Q: What does Tersoff (force field) give for an isolated sheet of C (+1.5% biaxial strain in its plane)?
A: The strain-induced change in total energy is 13.76 meV per atom and the mean normal membrane stress (tension positive) is 5.275 N/m.